Formula & Symmetry & Theory & Strongest infrared line [cm-1] & Strongest infrared line's intensity [km/mol] & Total infrared intensity [km/mol] & Highest polar longitudinal frequency [cm-1] \\
\hline
monoclinic Cu$_2$PbO$_2$ & C2/c, no. 15 & r²SCAN & 322 & 533 & 2214 & 626 \\
SmAlO3 & Pnma & r²SCAN & 434 & 798 & 4320 & 754 \\
GaPOS3 & P1 & r²SCAN & 978 & 1126 & 3331 & 1039 \\
monoclinic USb$_2$O$_6$ & C2/m, no. 12 & r2SCAN+rVV10 and r2SCAN & 238 & 2155 & 9156 & 901 \\
rhombohedral RuCoF$_6$ & R$\bar{3}$, no. 148 & r2SCAN+U and HSE06 & 552 & 1357 & 2614 & 673 \\
orthorhombic Y$_2$BaSe$_4$ & Pnma, no. 62 & r2SCAN+rVV10 and r2SCAN & 151 & 598 & 2132 & 247 \\
tetragonal In$_2$Ba$_4$Te$_2$S$_5$ & P4/mbm, no. 127 & r2SCAN+rVV10 and r2SCAN & 128 & 756 & 4300 & 359 \\
orthorhombic In$_2$SrSe$_4$ & Cccm, no. 66 & r2SCAN+rVV10 and r2SCAN & 165 & 295 & 1324 & 242 \\
orthorhombic Ag$_4$Ba$_4$Si$_2$Te$_9$ & Pbam, no. 55 & r2SCAN+rVV10 and r2SCAN & 347 & 386 & 2406 & 374 \\
orthorhombic Ba$_3$GeS$_5$ & Pnma, no. 62 & r2SCAN+rVV10 and r2SCAN & 420 & 469 & 3022 & 446 \\
monoclinic W$_2$ErLiO$_8$ & P2/c, no. 13 & r²SCAN & 789 & 2146 & 11000 & 936 \\
UO2(OH)2 & Cmce & r2SCAN+rVV10 and r2SCAN & 3460 & 3735 & 6958 & 3561 \\